the isolated neutral Cl–Se diatomic system (lowest electronic state found, spin-unrestricted) was studied in scalar-relativistic LDA (remark: unlike r2SCAN's), where its net number of unpaired spins at a separation of 0.35 Å equals 1 and its net number of unpaired spins at a separation of 0.8 Å equals 1.

the isolated neutral Cu–Ga diatomic system (lowest electronic state found, spin-unrestricted) was studied in scalar-relativistic MP2 (remark: less sure, as one determinant describes the pair poorly; unlike r2SCAN's), where its net number of unpaired spins at a separation of 0.7 Å equals 0.00.

Within scalar-relativistic r2SCAN, the isolated neutral Co–Y diatomic system (lowest electronic state found, spin-unrestricted) is found to have a net number of unpaired spins at a separation of 0.25 Å of 0.00, a net number of unpaired spins at a separation of 0.3 Å of 2, a net number of unpaired spins at a separation of 0.35 Å of 2, a net number of unpaired spins at a separation of 0.4 Å of 2, a net number of unpaired spins at a separation of 0.45 Å of 2 and a net number of unpaired spins at a separation of 0.5 Å of 2.

Within scalar-relativistic MP2, the isolated neutral Br–Y diatomic system (lowest electronic state found, spin-unrestricted) (remark: unlike r2SCAN's) is found to have a net number of unpaired spins at a separation of 1 Å of 0.00 and a net number of unpaired spins at a separation of 1.4 Å of 0.00.

an isolated pair of neutral Ru and Xe atoms (lowest electronic state found, spin-unrestricted) was studied in scalar-relativistic LDA (remark: unlike r2SCAN's), where its net number of unpaired spins at a separation of 0.5 Å equals 2 and its net number of unpaired spins at a separation of 2.6 Å equals 2.

the isolated neutral Al–W diatomic system (lowest electronic state found, spin-unrestricted) was studied in scalar-relativistic Hartree-Fock (remark: unlike r2SCAN's), where its net number of unpaired spins at a separation of 0.6 Å equals 3, its net number of unpaired spins at a separation of 0.7 Å equals 3, its net number of unpaired spins at a separation of 0.8 Å equals 3, its net number of unpaired spins at a separation of 0.9 Å equals 3, its net number of unpaired spins at a separation of 1.6 Å equals 5 and its net number of unpaired spins at a separation of 1.8 Å equals 5.

an isolated atom of oxygen (lowest spin-unrestricted state found) was studied in scalar-relativistic r2SCAN, where its net number of unpaired spins equals 2 and its highest occupied orbital energy equals -7.90 eV.

the isolated neutral Br–Zr diatomic system (lowest electronic state found, spin-unrestricted) was studied in scalar-relativistic MP2 (remark: unlike r2SCAN's), where its net number of unpaired spins at a separation of 1.2 Å equals 1 and its net number of unpaired spins at a separation of 1.4 Å equals 1.

an isolated pair of neutral B and V atoms (lowest electronic state found, spin-unrestricted) was studied in scalar-relativistic r2SCAN, where its net number of unpaired spins at a separation of 1.4 Å equals 2, its net number of unpaired spins at a separation of 1.5 Å equals 2 and its net number of unpaired spins at a separation of 1.6 Å equals 2.

an isolated pair of neutral Ne and La atoms (lowest electronic state found, spin-unrestricted) was studied in scalar-relativistic LDA (remark: unlike r2SCAN's), where its net number of unpaired spins at a separation of 0.45 Å equals 1, its net number of unpaired spins at a separation of 0.5 Å equals 1, its net number of unpaired spins at a separation of 2.8 Å equals 1 and its net number of unpaired spins at a separation of 3 Å equals 1.

Within scalar-relativistic MP2, an isolated pair of neutral As and Pb atoms (lowest electronic state found, spin-unrestricted) (remark: unlike r2SCAN's) is found to have a net number of unpaired spins at a separation of 0.6 Å of 1.

Within scalar-relativistic r2SCAN, the isolated neutral Fe–Kr diatomic system (lowest electronic state found, spin-unrestricted) is found to have a net number of unpaired spins at a separation of 1.2 Å of 2, a net number of unpaired spins at a separation of 1.3 Å of 2, a net number of unpaired spins at a separation of 1.4 Å of 2, a net number of unpaired spins at a separation of 1.5 Å of 2, a net number of unpaired spins at a separation of 1.6 Å of 2 and a net number of unpaired spins at a separation of 1.8 Å of 4.

Within scalar-relativistic r2SCAN, the isolated neutral Zn–Hf diatomic system (lowest electronic state found, spin-unrestricted) (remark: spin-contaminated, so the true ground state's may differ) is found to have a net number of unpaired spins at a separation of 0.35 Å of 2, a net number of unpaired spins at a separation of 2.2 Å of 2 and a net number of unpaired spins at a separation of 2.4 Å of 2.

Within scalar-relativistic ωB97M-V, the isolated neutral Li–Ca diatomic system (lowest electronic state found, spin-unrestricted) (remark: unlike r2SCAN's) is found to have a net number of unpaired spins at a separation of 1.6 Å of 1.

Within scalar-relativistic CCSD(T), an isolated pair of neutral Cr and Cs atoms (lowest electronic state found, spin-unrestricted) (remark: unlike r2SCAN's) is found to have a net number of unpaired spins at a separation of 1.6 Å of 5.

Within scalar-relativistic PBE0, the isolated neutral H–Ru diatomic system (lowest electronic state found, spin-unrestricted) (remark: unlike r2SCAN's) is found to have a net number of unpaired spins at a separation of 0.07 Å of 1, a net number of unpaired spins at a separation of 0.1 Å of 1, a net number of unpaired spins at a separation of 0.125 Å of 1 and a net number of unpaired spins at a separation of 0.15 Å of 1.

Within scalar-relativistic r2SCAN, the isolated neutral Ca–Zn diatomic system (lowest electronic state found, spin-unrestricted) is found to have a net number of unpaired spins at a separation of 3 Å of 0.00 and a net number of unpaired spins at a separation of 3.25 Å of 0.00.

Within scalar-relativistic Hartree-Fock, the isolated neutral Be–Ta diatomic system (lowest electronic state found, spin-unrestricted) (remark: unlike r2SCAN's) is found to have a net number of unpaired spins at a separation of 0.35 Å of 3, a net number of unpaired spins at a separation of 1.5 Å of 7, a net number of unpaired spins at a separation of 1.6 Å of 7, a net number of unpaired spins at a separation of 1.8 Å of 3 and a net number of unpaired spins at a separation of 2 Å of 3.

Within scalar-relativistic r2SCAN, the isolated neutral S–Ru diatomic system (lowest electronic state found, spin-unrestricted) is found to have a net number of unpaired spins at a separation of 1.3 Å of 0.00, a net number of unpaired spins at a separation of 1.4 Å of 0.00, a net number of unpaired spins at a separation of 1.5 Å of 0.00, a net number of unpaired spins at a separation of 1.6 Å of 4, a net number of unpaired spins at a separation of 1.8 Å of 4 and a net number of unpaired spins at a separation of 2 Å of 4.

Within scalar-relativistic CCSD(T), the isolated neutral Na–Nb diatomic system (lowest electronic state found, spin-unrestricted) (remark: unlike r2SCAN's) is found to have a net number of unpaired spins at a separation of 1.1 Å of 0.00.

Within scalar-relativistic Hartree-Fock, the isolated neutral Br–In diatomic system (lowest electronic state found, spin-unrestricted) (remark: unlike r2SCAN's) is found to have a net number of unpaired spins at a separation of 0.6 Å of 0.00.

Within scalar-relativistic PBE0, the isolated neutral Na–Sc diatomic system (lowest electronic state found, spin-unrestricted) (remark: unlike r2SCAN's) is found to have a net number of unpaired spins at a separation of 0.125 Å of 0.00, a net number of unpaired spins at a separation of 0.2 Å of 2, a net number of unpaired spins at a separation of 1 Å of 2, a net number of unpaired spins at a separation of 1.1 Å of 2 and a net number of unpaired spins at a separation of 1.2 Å of 2.

an isolated pair of neutral P and K atoms (lowest electronic state found, spin-unrestricted) was studied in scalar-relativistic MP2 (remark: unlike r2SCAN's), where its net number of unpaired spins at a separation of 0.7 Å equals 0.00.

the isolated neutral Ge–Mo diatomic system (lowest electronic state found, spin-unrestricted) was studied in scalar-relativistic ωB97M-V (remark: unlike r2SCAN's), where its net number of unpaired spins at a separation of 0.3 Å equals 0.00, its net number of unpaired spins at a separation of 1.2 Å equals 0.00, its net number of unpaired spins at a separation of 1.3 Å equals 2, its net number of unpaired spins at a separation of 1.8 Å equals 2 and its net number of unpaired spins at a separation of 2 Å equals 2.

the isolated neutral Ni–Sr diatomic system (lowest electronic state found, spin-unrestricted) was studied in scalar-relativistic r2SCAN, where its net number of unpaired spins at a separation of 1.2 Å equals 0.00, its net number of unpaired spins at a separation of 1.3 Å equals 0.00, its net number of unpaired spins at a separation of 1.4 Å equals 0.00, its net number of unpaired spins at a separation of 1.5 Å equals 0.00, its net number of unpaired spins at a separation of 1.6 Å equals 0.00 and its net number of unpaired spins at a separation of 1.8 Å equals 0.00.

an isolated pair of neutral Fe and Ag atoms (lowest electronic state found, spin-unrestricted) was studied in scalar-relativistic ωB97M-V (remark: unlike r2SCAN's), where its net number of unpaired spins at a separation of 1.8 Å equals 3.

Within scalar-relativistic PBE0, the isolated neutral Li–Na diatomic system (lowest electronic state found, spin-unrestricted) (remark: unlike r2SCAN's) is found to have a net number of unpaired spins at a separation of 0.2 Å of 0.00.

the isolated neutral Ar–Zr diatomic system (lowest electronic state found, spin-unrestricted) was studied in scalar-relativistic CCSD(T) (remark: unlike r2SCAN's), where its net number of unpaired spins at a separation of 2.4 Å equals 2, its net number of unpaired spins at a separation of 2.6 Å equals 2, its net number of unpaired spins at a separation of 2.8 Å equals 2 and its net number of unpaired spins at a separation of 3 Å equals 2.

Within scalar-relativistic LDA, the isolated neutral Sb–Tl diatomic system (lowest electronic state found, spin-unrestricted) (remark: unlike r2SCAN's) is found to have a net number of unpaired spins at a separation of 0.5 Å of 2 and a net number of unpaired spins at a separation of 2.2 Å of 0.00.

the isolated neutral N–K diatomic system (lowest electronic state found, spin-unrestricted) was studied in scalar-relativistic r2SCAN, where its net number of unpaired spins at a separation of 0.1 Å equals 2, its net number of unpaired spins at a separation of 0.125 Å equals 2, its net number of unpaired spins at a separation of 0.15 Å equals 2, its net number of unpaired spins at a separation of 0.2 Å equals 2, its net number of unpaired spins at a separation of 0.25 Å equals 2 and its net number of unpaired spins at a separation of 0.3 Å equals 2.

Within scalar-relativistic r2SCAN, the isolated neutral He–Pt diatomic system (lowest electronic state found, spin-unrestricted) is found to have a net number of unpaired spins at a separation of 0.1 Å of 0.00, a net number of unpaired spins at a separation of 0.125 Å of 0.00, a net number of unpaired spins at a separation of 0.15 Å of 0.00, a net number of unpaired spins at a separation of 0.2 Å of 0.00, a net number of unpaired spins at a separation of 0.25 Å of 0.00 and a net number of unpaired spins at a separation of 0.3 Å of 0.00.

Within scalar-relativistic r2SCAN, the isolated neutral Li–Cs diatomic system (lowest electronic state found, spin-unrestricted) is found to have a net number of unpaired spins at a separation of 2.4 Å of 0.00, a net number of unpaired spins at a separation of 2.6 Å of 0.00, a net number of unpaired spins at a separation of 2.8 Å of 0.00 and a net number of unpaired spins at a separation of 3 Å of 0.00.